Ac3PaP2N8 [P-3m1] by HSE06 => theoretical energy gap 3.03 eV
cubic ZrFe [Pm-3m, cubic] by r2SCAN => average Bader charge of Zr 1.23 e, average Bader charge of Fe -1.23 e